DFT results

[CCSD(T)//ωB97X-D3(BJ)] gas-phase ion-pair formation e⁻ + Zr(OtBu) → Zr⁺ + OtBu⁻ + e⁻ (remark: not checked against measurements; an atom's spin-orbit lowering may be too small): 0 K thermochemical limit for the reaction = 9.86 eV
[B2GP-PLYP-D3(BJ)//ωB97X-D3(BJ)] the gas-phase ion-pair formation e⁻ + AlCl(OSiH3) → AlCl⁺ + SiH3O⁻ + e⁻ (remark: not checked against measurements): 0 K thermochemical limit for the reaction = 9.73 eV
[PBE0-D3(BJ)//ωB97X-D3(BJ)] gas-phase dissociative ionization e⁻ + AlMe(CF3) → Al(CF3)⁺ + CH3 + 2 e⁻ (remark: not checked against measurements): 0 K thermochemical limit for the reaction = 10.43 eV
[PBE0-D3(BJ)//ωB97X-D3(BJ)] gas-phase dissociative ionization e⁻ + Te(iPr)2 → Te(iPr) + iPr⁺ + 2 e⁻ (remark: not checked against measurements; a structure keeps a stray imaginary mode): 0 K thermochemical limit for the reaction = 9.36 eV
[r²SCAN-D4//ωB97X-D3(BJ)] gas-phase dissociative ionization e⁻ + HfF4(py) → HfF3(py)⁺ + F + 2 e⁻, py: pyridine (remark: not checked against measurements): 0 K thermochemical limit for the reaction = 12.19 eV
[B2GP-PLYP-D3(BJ)//ωB97X-D3(BJ)] the gas-phase ion-pair formation e⁻ + TaCl3(OEt) → TaCl3⁻ + OEt⁺ (rearranged) + e⁻ (remark: not checked against measurements; a ground state's spin is unsure): 0 K thermochemical limit for the reaction = 9.72 eV
[PBE0-D3(BJ)//ωB97X-D3(BJ)] gas-phase reaction e + InF(NH2)2 → In(NH2)2 + F⁺ + 2e (remark: not checked against measurements): 0 K thermochemical limit for the reaction = 22.16 eV
[CCSD(T)//ωB97X-D3(BJ)] gas-phase dissociative electron attachment e⁻ + AcOMe → CH3C(O)OCH2⁻ + H, parent molecule: methyl acetate (remark: not checked against measurements): 0 K thermochemical limit for the reaction = 3.65 eV
[r²SCAN-D4//ωB97X-D3(BJ)] gas-phase dissociative electron attachment e⁻ + AuMe(PMe3) → Au(PMe3) + CH3⁻ (remark: not checked against measurements): 0 K thermochemical limit for the reaction = 3.18 eV
[CCSD(T)//ωB97X-D3(BJ)] gas-phase ion-pair dissociation e⁻ + TiOF2 → TiF2⁺ + O⁻ + e⁻ (remark: not checked against measurements; some of this molecule's thresholds have a large triples correction): 0 K thermochemical limit for the reaction = 13.49 eV
[r²SCAN-D4//ωB97X-D3(BJ)] gas-phase dissociative electron attachment e⁻ + AlH2Ph → AlHPh + H⁻ (remark: not checked against measurements): 0 K thermochemical limit for the reaction = 2.78 eV
[CCSD(T)//ωB97X-D3(BJ)] the gas-phase ion-pair formation e⁻ + RuH3 → RuH2⁺ (rearranged) + H⁻ + e⁻ (remark: not checked against measurements): 0 K thermochemical limit for the reaction = 9.27 eV
[ωB97M-V//ωB97X-D3(BJ)] the gas-phase dissociative ionization e⁻ + BeCl2 → BeCl⁺ + Cl + 2 e⁻ (remark: not checked against measurements): 0 K thermochemical limit for the reaction = 14.17 eV
[ωB97M-V//ωB97X-D3(BJ)] gas-phase ion-pair dissociation e⁻ + OsO3 → OsO2⁺ + O⁻ + e⁻ (remark: not checked against measurements; spin-contaminated): 0 K thermochemical limit for the reaction = 14.50 eV
[PBE0-D3(BJ)//ωB97X-D3(BJ)] the gas-phase dissociative ionization e⁻ + Mo(CO)(PF3) → Mo(PF3)⁺ + CO + 2 e⁻ (remark: not checked against measurements; a ground state's spin is unsure): 0 K thermochemical limit for the reaction = 8.16 eV
[PBE0-D3(BJ)//ωB97X-D3(BJ)] gas-phase dissociative ionization e⁻ + Al(nPr)Cl → Al(nPr) + Cl⁺ + 2 e⁻ (remark: not checked against measurements): 0 K thermochemical limit for the reaction = 16.79 eV
[r²SCAN-D4//ωB97X-D3(BJ)] F-loss channel forming MoCl3⁻ in DEA to gaseous MoFCl3 (remark: not checked against measurements): 0 K thermochemical limit for the reaction = 2.56 eV
[PBE0-D3(BJ)//ωB97X-D3(BJ)] gas-phase dissociative ionization e⁻ + tBuF → tBu + F⁺ + 2 e⁻, parent molecule: tert-butyl fluoride: 0 K thermochemical limit for the reaction = 22.18 eV
[B2GP-PLYP-D3(BJ)//ωB97X-D3(BJ)] gas-phase dissociative ionization e⁻ + SiMe2F(NHSiMe3) → SiMeF(NHSiMe3) + CH3⁺ + 2 e⁻ (remark: not checked against measurements): 0 K thermochemical limit for the reaction = 13.75 eV
[r²SCAN-D4//ωB97X-D3(BJ)] the gas-phase ion-pair formation e⁻ + MoCl(OMe) → Mo(OMe)⁺ + Cl⁻ + e⁻ (remark: not checked against measurements): 0 K thermochemical limit for the reaction = 7.92 eV
[B2GP-PLYP-D3(BJ)//ωB97X-D3(BJ)] gas-phase DEA reaction CFBr3 + e⁻ → CBr3 + F⁻ (remark: not checked against measurements): 0 K thermochemical limit for the reaction = 0.97 eV
[B2GP-PLYP-D3(BJ)//ωB97X-D3(BJ)] gas-phase dissociative ionization e⁻ + TaMe → Ta + CH3⁺ + 2 e⁻ (remark: not checked against measurements; an atom's spin-orbit lowering may be too small): 0 K thermochemical limit for the reaction = 12.25 eV
[r²SCAN-D4//ωB97X-D3(BJ)] gas-phase dissociative electron attachment e⁻ + Nb(NtBu)Cl → NbCl⁻ + NtBu (remark: not checked against measurements; a ground state's spin is unsure): 0 K thermochemical limit for the reaction = 4.14 eV
[PBE0-D3(BJ)//ωB97X-D3(BJ)] gas-phase ion-pair dissociation e⁻ + FeCl(CO)3 → Fe(CO)3⁺ + Cl⁻ + e⁻ (remark: not checked against measurements; a ground state's spin is unsure): 0 K thermochemical limit for the reaction = 6.99 eV